Simulation summary

| formula | case | method | remark | equilibrium charge state for E_F = E_VBM of 4H-SiC [e] | stable charge q for a Fermi energy at the 4H-SiC conduction-band edge [e] |
|---|---|---|---|---|---|
| a Si dangling bond (backed by three C) near the interface of Al2O3 on 4H-SiC(0001) | 0.9 Å into the 4H-SiC from interface 1, the Si face, (0001), of 4H-SiC against Al2O3 | TASK | one site in one model; shallow levels aren't counted | 1 | -1 |
| C vacancy with 4 N in place of 4 Si beside it near the interface of SiO2 on the polar faces of 4H-SiC | 4H-SiC(0001) Si-face/SiO₂, interface no. 1, 3.8 Å on the semiconductor side | TASK | one site in one model; shallow levels aren't counted; includes a wider rearrangement of the stack | 3 | -1 |